bare amorphous HfO2, etch step *HfBr3 + HBr(g) → *HfBr3-Br + H (on 1 O) (HBr splitting its H-Br bond; once the site has reacted with 3 HBr), 1.19 nm² cell / HSE06-D3(BJ)//r²SCAN+rVV10 (remark: not checked against measurements; a surface atom is also pulled from its site; one patch of a glass that a learned potential made; other bonds change too; the product isn't quite the equation's) / reaction energy relative to the separated reactants: -1.54 eV
the aqueous cleavage of the Si-O bond of Si(OH)3-OGa(OH)2(H2O) (a cluster model of a silicate of Ga) by water, 3 further explicit waters, in pure water, associative path / ωB97M-V/C-PCM//B3LYP-D4 (remark: this method missed its lab check; the change with temperature is unreliable; the metal has fewer neighbors than in many solids, so may react far more easily than its film; the metal may hold too few waters; forms with a further bridge, which can be much lower, were left out) / log10 of the reaction rate per bond in 1/s from the Eyring equation for pure water at 80 °C: 1.2 / log10 of the reaction rate per bond in 1/s from the Eyring equation for pure water at 160 °C: 2.2